Computed values

We ran PBEsol on Y2Co2CPb2 (C2/m) and found that its volume is 18.8 Å³/atom.
When AlWN<sub>3</sub> (Pmc2<sub>1</sub>) is calculated with RS-DDH, the onset of strong absorption (10 per μm) is 2.825 eV, the reflectance at 589 nm is 24.87 %, the refractive index at 589 nm is 2.990, the extinction coefficient at 589 nm is 0.000, the refractive index at 193 nm is 2.010 and the extinction coefficient at 193 nm is 1.553.
When Y<sub>9</sub>In<sub>3</sub>O<sub>2</sub> (P-3m1) is calculated with optB88-vdW, the density of states within about 0.4 eV of the Fermi level is 0.800 states/eV per atom.
We ran MACE-MPA-0 (machine-learned potential) on Sc<sub>2</sub>Pd<sub>3</sub>Ag (P4mm) (+2% biaxial strain in the (001) plane) and found that its volume is 18.1 Å³/atom.
We ran PBEsol on CsScS<sub>2</sub> (P6<sub>3</sub>/mmc) and found that its volume is 24.9 Å³/atom.
When ZnRhTe (F-43m) is calculated with WC, the formation energy is -0.28 eV/atom.
When C<sub>8</sub>H<sub>18</sub>N<sub>2</sub>Te<sub>4</sub> (C2/m) (at 1 GPa) is calculated with LDA, the hole mass (harmonic mean over directions) is 4.044 m_e.
We ran PBEsol+DMFT on LaYMn<sub>4</sub>Si<sub>4</sub> (Cmmm) and found that its largest lasting moment of a d shell in the paramagnet is 2.215 μB and its largest instantaneous moment of a d shell is 2.793 μB.